Computed values

Pd$_2$Si (palladium silicide) (space group P31m, No. 157), v$_\text{Si}^{0}$ center (site 2 of 2), 27-atom cell by DFT (PBEsol) => electronic density of states near the Fermi level (within about 0.4 eV) 0.348 states/eV per atom
EuO (europium monoxide) (space group Fm$\bar{3}$m, No. 225), (110) surface plane, 7.0 Å film by DFT (PBEsol) => largest local magnetic moment (spin contribution) 6.536 μ_B
ordered W$_{0.5}$Mo$_{0.5}$SiC$_2$ (space group P3m1, No. 156), Ga$_\text{Si}$ center (site 1 of 2), 1 in 8 by r2SCAN meta-GGA => electronic density of states near the Fermi level (within about 0.4 eV) 0.385 states/eV per atom
K2PtH4 (space group I4/mmm), (100) surface, 11.4 Å film by PBE0@PBE => CBM depth below vacuum 1.8 eV
LaPtNiSi$_2$ (lanthanum platinum nickel silicide) (space group I4mm, No. 107) by PET-OMat-S (machine-learned potential) => bulk modulus B 120 GPa
B32 lithium aluminide, (110) surface plane, 9.0 Å film by r2SCAN+D3(BJ) (remark: doubtful: it includes the strain energy of another functional's geometry) => surface energy 1.0 J/m²
ReMoS$_2$Se$_2$ (space group C2/m, No. 12), free-standing 2D crystal, 1 layer by PBE+D3(BJ) => heat of formation -0.5 eV per atom
intermetallic AuAgIn (space group R3m, No. 160), (11$\bar{2}$0) surface plane, 4.7 Å film by r2SCAN meta-GGA (remark: doubtful: the k-mesh, or the interpolation on it, may be too coarse) => electronic density of states near the Fermi level (within about 0.2 eV) 0.393 states/eV per atom
Ge$_2$BiSbTe$_5$ (space group Cm, No. 8), (010) surface plane, 6.1 Å film by r2SCAN meta-GGA => surface energy 0.1 J/m²
ordered GaTe$_{0.25}$Se$_{0.75}$ (space group Cm, No. 8) by PBE+D3 => electron effective mass 0.12 m_e
PdNiGe (palladium nickel germanide) (space group P4/nmm, No. 129), (100) surface plane, 3.6 Å film by RPBE => electronic density of states near the Fermi level (within about 0.2 eV) 0.522 states/eV per atom
Cd$_2$ZnSe$_3$ (cadmium zinc selenide) (space group I$\bar{4}$m2, No. 119) by PBE+D3(BJ) (remark: doubtful: it includes the strain energy of another functional's geometry) => heat of formation -0.5 eV per atom
KNO3 (space group R3m), (11-20) surface, 11.0 Å film by revTPSS => CBM depth below vacuum 2.7 eV
Sn$_3$Si$_2$GeO$_{12}$ (space group P2, No. 3) by DFT (PBE) => electron effective mass 0.43 m_e
CrNbC$_2$ (chromium niobium carbide) (space group P$\bar{6}$m2, No. 187), (11$\bar{2}$0) surface plane, 8.7 Å film by DFT (PBEsol) (remark: doubtful) => electronic density of states near the Fermi level (within about 0.2 eV) 0.752 states/eV per atom
MnCoPt3Ni3 (space group P4mm), Fe substituting for Pt (next to 4 Co, 4 Ni and 4 Pt), 16.7% Fe by DFT (PBEsol) => lattice constant a 3.721 Å, lattice constant c 7.141 Å, doped-site bond distance d$_{avg}$, averaged over the 12 nearest neighbours 2.588 Å, atomic volume change ΔΩ/Ω$_0$ -1.783 %